Computed values

InB2N2P in I-4m2, No. 119
functional: PBE0
calculated smallest direct gap: 1.715 eV

Al2InScN4 in R-3m, No. 166, pressure: 2.5 GPa
functional: HSE06
calculated smallest direct gap: 3.621 eV